Compound, Symmetry, System, Method, Remark, Binding energy of the solute–vacancy pair (positive values mean binding) [eV]
Nb4N3, "I4/mmm, #139", "vacancy-mediated migration of W, replacing niobium, with a niobium-site vacancy as its partner", RPBE on r2SCAN geometries, not checked against measurements, 0.12